Relaxed structures from a DFT study of interstitial Na at the C core of the 90° Shockley partial in SiC (F-43m)

They can include metastable forms and reference structures, such as a clean host or a free molecule. Learned potentials proposed many of the starting structures, and made any amorphous part.

The defect in the dipole's cell (C288NaSi288, net moment 0.9 μB), relaxed in r2SCAN:
577
Lattice="15.0888 -15.1411 0.0158 16.9147 15.1411 -0.0209 0 0 12.3218" pbc="T T T"
C 8.442 -7.874 0.013
C 15.64 -5.365 0.004
C 20.923 -5.382 0.006
Si 22.695 -4.792 0.021
Si 6.603 -4.693 0.01
Si 17.424 -4.735 0.002
C 22.746 -2.903 0.024
C 27.849 -2.918 0.01
C 6.528 -2.802 0.006
Si 2.882 -2.196 0.011
Si 14.028 -2.198 0.001
C 2.626 -0.309 0.032
C 14.288 -0.315 0.002
Si 0.828 0.322 0.002
Si 6.056 0.362 0.016
C 16.275 2.211 -0.004
Si 23.51 2.786 0.027
Si 12.826 2.896 -0.001
C 18.153 4.735 -0.002
C 23.543 4.7 0.014
C 12.869 4.764 0.006
Si 25.346 5.349 -0.01
Si 14.632 5.375 0.002
Si 19.947 5.357 0
C 9.341 7.243 -0.002
C 14.639 7.255 0.007
C 19.968 7.255 0
Si 11.105 7.85 0.021
Si 16.404 7.884 -0.001
Si 21.756 7.892 0.003
C 16.368 9.773 -0.004
C 21.733 9.792 -0.005
Si 12.83 10.351 0.007
Si 18.133 10.407 -0.007
C 18.037 12.297 -0.015
Si 14.476 12.903 -0.014
Si 10.915 0.498 0.138
C 11.082 9.717 0.051
Si 24.517 -2.334 0.172
C 25.032 -0.495 0.601
Si 8.817 0.504 1.165
C 26.625 -0.496 1.327
C 9.41 -2.733 1.448
C 13.067 -12.935 1.544
Si 14.83 -12.291 1.549
C 14.744 -10.405 1.548
C 20.034 -10.366 1.53
Si 11.148 -9.784 1.548
Si 16.512 -9.769 1.547
C 11.133 -7.879 1.545
C 16.491 -7.885 1.545
C 21.776 -7.881 1.538
Si 18.259 -7.251 1.543
Si 12.934 -7.246 1.547
C 12.965 -5.351 1.547
C 18.284 -5.373 1.543
C 7.551 -5.296 1.547
Si 20.054 -4.761 1.544
Si 9.369 -4.659 1.508
Si 14.769 -4.728 1.545
C 20.125 -2.88 1.537
C 14.873 -2.838 1.547
Si 21.888 -2.304 1.548
Si 11.338 -2.151 1.525
Si 16.685 -2.205 1.538
C 22.057 -0.414 1.467
C 16.924 -0.319 1.524
Si 18.737 0.311 1.494
Si 30.214 0.315 1.5
C 3.266 2.229 1.533
C 13.648 2.219 1.54
C 18.951 2.199 1.524
C 8.45 2.319 1.466
Si 15.424 2.848 1.539
Si 20.774 2.807 1.523
Si 26.326 2.804 1.493
Si 4.988 2.905 1.516
Si 10.203 2.946 1.524
C 15.497 4.737 1.542
C 20.845 4.711 1.538
C 26.252 4.695 1.531
C 10.222 4.796 1.538
Si 6.7 5.403 1.507
Si 11.992 5.379 1.545
Si 17.275 5.367 1.539
C 17.293 7.259 1.54
C 22.667 7.257 1.546
Si 13.751 7.87 1.548
Si 19.073 7.891 1.539
C 19.044 9.788 1.536
Si 15.47 10.388 1.536
Si 20.825 10.432 1.535
C 15.382 12.275 1.524
Si 17.122 12.926 1.523
C 16.909 14.82 1.517
Si 23.547 -7.294 1.55
Si 7.544 -7.226 1.556
C 23.541 -5.444 1.56
Si 25.29 -4.838 1.629
C 3.829 -2.812 1.556
Si 26.968 -2.335 1.555
Si 5.616 -2.144 1.568
C 5.342 -0.256 1.613
C 11.756 -0.299 1.589
Si 3.49 0.344 1.564
Si 13.5 0.327 1.559
C 24.303 2.14 1.602
Si 22.647 5.339 1.559
C 11.991 7.245 1.557
C 13.717 9.75 1.55
C 25.261 -2.989 1.722
Si 23.727 0.208 1.717
C 9.093 -0.277 2.892
Si 8.603 -2.104 3.021
C 29.378 -0.361 3.029
Si 27.618 0.219 3.012
Si 21.293 0.265 3.032
Na 25.474 0.911 2.957
Si 7.582 2.948 3.014
C 7.582 4.803 3.042
C 15.723 -12.927 3.09
Si 17.473 -12.284 3.093
C 12.062 -10.411 3.087
C 17.399 -10.402 3.087
Si 13.846 -9.772 3.087
Si 19.153 -9.759 3.081
C 8.442 -7.883 3.094
C 13.826 -7.883 3.085
C 19.131 -7.888 3.082
Si 15.609 -7.253 3.085
Si 20.894 -7.275 3.08
Si 10.238 -7.225 3.083
C 15.642 -5.366 3.084
C 20.898 -5.417 3.085
C 10.257 -5.303 3.07
Si 22.663 -4.848 3.092
Si 12.08 -4.702 3.086
Si 17.424 -4.735 3.083
Si 6.655 -4.636 3.093
C 22.662 -3.019 3.088
C 17.523 -2.85 3.08
C 27.859 -2.895 3.106
C 12.162 -2.806 3.096
C 6.648 -2.669 3.092
Si 2.875 -2.198 3.09
Si 14.02 -2.191 3.09
Si 19.306 -2.229 3.078
C 2.633 -0.307 3.088
C 14.293 -0.31 3.111
C 19.518 -0.339 3.057
Si 0.839 0.323 3.073
Si 10.867 0.347 3.09
Si 16.096 0.321 3.085
C 11.016 2.238 3.059
C 16.283 2.211 3.077
C 21.634 2.153 3.09
C 27.297 2.171 3.053
C 5.826 2.352 3.068
Si 18.079 2.841 3.071
Si 29.069 2.841 3.06
Si 12.791 2.853 3.075
C 12.848 4.736 3.083
C 18.16 4.735 3.076
C 23.542 4.69 3.124
Si 25.35 5.336 3.087
Si 9.345 5.399 3.073
Si 14.621 5.361 3.081
Si 19.954 5.36 3.08
C 14.632 7.244 3.085
C 9.34 7.255 3.083
C 19.978 7.265 3.078
Si 11.109 7.847 3.103
Si 16.4 7.879 3.081
Si 21.771 7.908 3.083
C 11.093 9.704 3.132
C 16.364 9.768 3.078
C 21.764 9.83 3.075
Si 12.831 10.356 3.096
Si 18.13 10.404 3.074
C 18.033 12.295 3.067
Si 14.495 12.886 3.064
Si 6.02 0.502 3.216
Si 23.477 2.781 3.167
Si 24.339 -2.344 3.273
C 23.797 -0.511 3.759
Si 8.111 0.51 4.251
C 22.278 -0.509 4.408
C 8.44 2.321 4.549
C 13.053 -12.939 4.627
Si 14.824 -12.295 4.631
C 14.74 -10.408 4.629
C 20.032 -10.363 4.63
Si 11.158 -9.771 4.63
Si 16.51 -9.771 4.627
C 11.141 -7.871 4.622
C 16.489 -7.887 4.626
C 21.778 -7.879 4.621
Si 18.257 -7.254 4.623
Si 23.547 -7.284 4.638
Si 7.543 -7.228 4.636
Si 12.937 -7.244 4.624
C 12.969 -5.352 4.621
C 18.282 -5.377 4.624
C 23.543 -5.426 4.645
C 7.55 -5.301 4.632
Si 20.052 -4.769 4.623
Si 9.366 -4.662 4.622
Si 14.772 -4.729 4.624
C 20.122 -2.896 4.621
C 3.811 -2.831 4.624
C 14.88 -2.843 4.624
C 9.402 -2.735 4.619
Si 21.887 -2.336 4.614
Si 26.965 -2.278 4.641
Si 16.688 -2.205 4.621
Si 5.58 -2.145 4.629
C 26.745 -0.375 4.559
C 16.928 -0.32 4.622
Si 3.427 0.336 4.648
Si 13.434 0.339 4.646
Si 18.722 0.315 4.606
Si 30.203 0.312 4.601
C 3.259 2.229 4.623
C 13.636 2.221 4.62
C 18.941 2.205 4.616
Si 15.422 2.845 4.616
Si 20.759 2.822 4.622
Si 4.984 2.91 4.62
Si 10.197 2.901 4.598
C 15.494 4.735 4.62
C 20.839 4.721 4.624
C 26.284 4.718 4.62
C 10.217 4.768 4.609
Si 22.641 5.348 4.648
Si 6.701 5.401 4.593
Si 11.986 5.369 4.626
Si 17.275 5.364 4.618
C 11.989 7.237 4.638
C 17.291 7.255 4.62
C 22.664 7.262 4.628
Si 13.75 7.864 4.627
Si 19.071 7.886 4.619
C 13.72 9.742 4.63
C 19.04 9.78 4.614
Si 15.47 10.387 4.62
Si 20.819 10.422 4.614
C 15.383 12.278 4.612
Si 17.125 12.927 4.608
C 16.915 14.822 4.595
Si 25.3 -4.827 4.686
C 25.276 -2.968 4.744
Si 11.295 -2.154 4.651
C 5.168 -0.283 4.682
C 11.573 -0.269 4.694
Si 26.365 2.831 4.666
C 24.564 2.133 4.751
Si 24.935 0.211 5.095
C 7.827 -0.284 5.96
Si 8.324 -2.137 6.093
C 19.622 -0.338 6.102
C 29.373 -0.342 6.133
Si 21.489 0.26 6.052
Si 27.58 0.261 6.099
C 21.685 2.159 6.133
C 5.877 2.257 6.145
Si 7.592 2.934 6.102
C 7.581 4.791 6.128
Si 9.347 5.386 6.148
Si 14.479 12.901 6.15
C 15.717 -12.927 6.174
Si 17.467 -12.283 6.174
C 12.058 -10.415 6.17
C 17.398 -10.397 6.169
Si 13.842 -9.774 6.171
Si 19.151 -9.741 6.163
C 8.443 -7.88 6.176
C 13.823 -7.883 6.167
C 19.137 -7.869 6.163
Si 15.608 -7.252 6.167
Si 20.905 -7.255 6.162
Si 10.241 -7.237 6.164
C 15.641 -5.365 6.166
C 20.924 -5.381 6.167
C 10.271 -5.328 6.15
Si 22.695 -4.791 6.184
Si 6.603 -4.693 6.171
Si 12.09 -4.713 6.162
Si 17.426 -4.733 6.164
C 22.747 -2.903 6.187
C 27.85 -2.919 6.174
C 6.528 -2.803 6.167
C 12.192 -2.825 6.161
C 17.53 -2.846 6.162
Si 2.883 -2.196 6.175
Si 14.029 -2.198 6.163
Si 19.323 -2.222 6.154
C 2.627 -0.308 6.197
C 14.289 -0.315 6.164
Si 0.83 0.322 6.175
Si 16.084 0.323 6.152
Si 6.056 0.362 6.178
C 16.275 2.212 6.158
C 27.28 2.157 6.177
C 11.072 2.346 6.153
Si 18.073 2.843 6.154
Si 23.533 2.764 6.226
Si 29.058 2.834 6.161
Si 12.825 2.897 6.16
C 18.154 4.735 6.16
C 23.549 4.686 6.185
C 12.868 4.765 6.166
Si 25.35 5.339 6.167
Si 14.631 5.376 6.163
Si 19.947 5.356 6.163
C 9.341 7.243 6.158
C 14.638 7.255 6.167
C 19.968 7.255 6.161
Si 11.105 7.849 6.181
Si 16.403 7.884 6.162
Si 21.756 7.891 6.166
C 11.083 9.715 6.21
C 16.368 9.772 6.16
C 21.733 9.792 6.156
Si 12.831 10.35 6.17
Si 18.133 10.407 6.156
C 18.038 12.297 6.15
Si 24.517 -2.35 6.347
Si 10.914 0.499 6.298
C 25.063 -0.523 6.831
Si 8.817 0.505 7.326
C 26.6 -0.501 7.494
C 9.409 -2.733 7.609
C 22.164 -0.382 7.649
C 8.45 2.319 7.627
C 13.06 -12.937 7.711
Si 14.823 -12.293 7.714
C 14.741 -10.406 7.71
C 20.034 -10.366 7.691
Si 11.133 -9.8 7.712
Si 16.51 -9.769 7.708
C 11.13 -7.887 7.707
C 16.491 -7.885 7.706
C 21.776 -7.882 7.699
Si 12.93 -7.251 7.709
Si 23.546 -7.296 7.712
Si 7.544 -7.227 7.718
Si 18.261 -7.249 7.704
C 12.964 -5.354 7.708
C 18.289 -5.369 7.704
C 23.541 -5.447 7.721
C 7.551 -5.296 7.707
Si 20.061 -4.753 7.707
Si 9.368 -4.66 7.669
Si 14.769 -4.728 7.706
C 20.143 -2.869 7.7
C 3.829 -2.812 7.717
C 14.874 -2.838 7.708
Si 21.913 -2.274 7.716
Si 26.971 -2.341 7.725
Si 11.337 -2.151 7.686
Si 16.687 -2.204 7.7
Si 5.615 -2.144 7.729
C 11.755 -0.299 7.749
C 16.928 -0.318 7.686
Si 3.491 0.344 7.728
Si 13.498 0.328 7.719
Si 18.747 0.312 7.657
Si 30.185 0.311 7.682
C 3.266 2.229 7.695
C 13.646 2.22 7.701
C 18.956 2.201 7.686
Si 26.269 2.733 7.718
Si 15.423 2.849 7.699
Si 20.786 2.808 7.69
Si 4.988 2.905 7.678
Si 10.203 2.945 7.685
C 15.496 4.738 7.702
C 20.846 4.712 7.7
C 26.244 4.667 7.698
C 10.221 4.795 7.699
Si 22.65 5.335 7.724
Si 6.699 5.402 7.668
Si 11.991 5.379 7.705
Si 17.275 5.368 7.7
C 11.99 7.244 7.718
C 17.292 7.26 7.702
C 22.667 7.256 7.707
Si 13.75 7.87 7.709
Si 19.072 7.891 7.7
C 13.717 9.748 7.712
C 19.044 9.788 7.697
Si 15.467 10.391 7.7
Si 20.824 10.432 7.696
C 15.376 12.279 7.69
Si 17.116 12.928 7.688
C 16.895 14.821 7.684
Si 25.292 -4.848 7.791
C 5.343 -0.256 7.775
C 24.379 2.107 7.814
C 25.267 -3.005 7.887
Si 23.899 0.235 8.056
C 9.093 -0.277 9.053
Si 27.41 0.265 9.134
C 12.053 -10.422 9.249
C 17.398 -10.402 9.248
Si 13.838 -9.779 9.248
Si 19.153 -9.759 9.242
C 13.823 -7.888 9.246
C 19.132 -7.887 9.243
Si 15.607 -7.254 9.245
Si 20.894 -7.274 9.241
Si 10.237 -7.227 9.243
C 15.642 -5.367 9.244
C 20.901 -5.416 9.246
C 10.257 -5.303 9.231
Si 12.08 -4.703 9.247
Si 17.426 -4.734 9.243
C 17.528 -2.849 9.24
Si 14.019 -2.191 9.25
Si 19.313 -2.224 9.236
Si 8.603 -2.104 9.182
C 2.63 -0.307 9.25
C 19.534 -0.335 9.214
C 29.284 -0.337 9.179
Si 0.832 0.323 9.235
Si 16.093 0.322 9.243
Si 21.322 0.27 9.175
C 11.016 2.238 9.22
C 16.281 2.212 9.236
C 27.246 2.163 9.224
C 5.826 2.352 9.229
Si 18.078 2.842 9.229
Si 29.038 2.822 9.222
Si 7.582 2.948 9.175
Si 12.791 2.853 9.236
C 12.848 4.736 9.244
C 18.159 4.737 9.236
C 7.582 4.802 9.203
Si 25.349 5.335 9.242
Si 9.345 5.398 9.234
Si 14.62 5.361 9.242
Si 19.953 5.361 9.239
C 14.631 7.244 9.247
C 9.34 7.252 9.244
C 19.978 7.267 9.238
Si 16.399 7.88 9.242
Si 21.77 7.91 9.242
C 16.363 9.77 9.24
C 21.764 9.832 9.235
Si 18.128 10.405 9.236
C 18.03 12.295 9.228
Si 14.47 12.913 9.222
C 15.722 -12.927 9.251
Si 17.472 -12.285 9.254
C 8.442 -7.881 9.254
Si 22.665 -4.848 9.253
Si 6.655 -4.635 9.253
C 22.672 -3.02 9.251
C 27.852 -2.906 9.271
C 12.161 -2.806 9.256
C 6.648 -2.669 9.252
Si 2.873 -2.198 9.251
C 14.291 -0.31 9.27
Si 10.867 0.347 9.251
C 21.653 2.158 9.252
Si 23.524 2.767 9.338
C 23.544 4.687 9.283
Si 11.109 7.843 9.265
C 11.093 9.697 9.295
Si 12.83 10.353 9.259
Si 24.35 -2.351 9.435
Si 6.021 0.502 9.377
C 23.832 -0.513 9.902
Si 8.112 0.51 10.412
C 22.286 -0.504 10.565
C 26.734 -0.378 10.715
Si 30.163 0.309 10.735
C 8.441 2.321 10.71
C 16.896 14.823 10.748
C 13.047 -12.939 10.781
Si 14.819 -12.298 10.788
C 14.738 -10.41 10.789
C 20.032 -10.363 10.791
Si 11.152 -9.775 10.788
Si 16.508 -9.772 10.787
C 11.14 -7.872 10.783
C 16.488 -7.888 10.786
C 21.778 -7.88 10.782
Si 18.257 -7.254 10.783
Si 23.547 -7.285 10.799
Si 7.542 -7.225 10.794
Si 12.936 -7.246 10.784
C 12.969 -5.353 10.782
C 18.283 -5.376 10.784
C 23.544 -5.429 10.806
C 7.55 -5.298 10.792
Si 20.054 -4.768 10.783
Si 25.3 -4.83 10.847
Si 9.366 -4.661 10.782
Si 14.771 -4.729 10.784
C 20.126 -2.894 10.781
C 3.812 -2.831 10.784
C 14.879 -2.843 10.783
C 9.403 -2.735 10.779
Si 21.893 -2.333 10.771
Si 26.961 -2.275 10.798
Si 11.295 -2.153 10.812
Si 16.686 -2.205 10.778
Si 5.58 -2.145 10.789
C 5.169 -0.283 10.842
C 16.924 -0.319 10.777
Si 3.428 0.336 10.807
Si 13.434 0.339 10.806
Si 18.715 0.317 10.753
C 3.26 2.229 10.783
C 13.636 2.222 10.781
C 18.938 2.206 10.771
Si 15.421 2.846 10.776
Si 20.757 2.825 10.77
Si 26.337 2.817 10.783
Si 4.984 2.911 10.781
Si 10.197 2.9 10.759
C 15.494 4.735 10.781
C 20.837 4.724 10.782
C 26.28 4.717 10.778
C 10.218 4.767 10.77
Si 6.701 5.401 10.754
Si 11.986 5.368 10.787
Si 17.275 5.364 10.778
Si 22.64 5.354 10.798
C 11.989 7.235 10.801
C 17.292 7.256 10.78
C 22.663 7.267 10.786
Si 13.75 7.864 10.789
Si 19.071 7.886 10.779
C 13.72 9.74 10.791
C 19.04 9.78 10.774
Si 15.467 10.393 10.779
Si 20.819 10.423 10.774
C 15.374 12.285 10.768
Si 17.117 12.93 10.765
C 25.277 -2.973 10.906
C 11.573 -0.269 10.854
C 24.554 2.15 10.892
Si 24.985 0.268 11.106
C 7.828 -0.283 12.121
Si 21.447 0.261 12.178
Si 27.573 0.267 12.243
C 15.717 -12.927 12.33
Si 17.467 -12.283 12.333
C 12.06 -10.411 12.33
C 17.398 -10.397 12.329
Si 13.844 -9.773 12.329
Si 19.151 -9.742 12.323
C 13.824 -7.882 12.327
C 19.137 -7.87 12.324
Si 15.608 -7.252 12.327
Si 20.905 -7.255 12.322
Si 10.242 -7.234 12.322
C 10.271 -5.326 12.311
Si 12.09 -4.713 12.322
C 12.192 -2.824 12.321
C 17.525 -2.847 12.32
Si 19.315 -2.224 12.308
Si 8.324 -2.137 12.254
C 19.598 -0.339 12.252
C 29.368 -0.339 12.296
Si 16.083 0.322 12.31
C 21.667 2.159 12.285
C 27.283 2.168 12.306
C 5.877 2.257 12.305
C 11.072 2.345 12.314
Si 18.072 2.843 12.311
Si 29.063 2.837 12.308
Si 7.592 2.934 12.263
C 7.581 4.791 12.289
Si 9.347 5.386 12.309
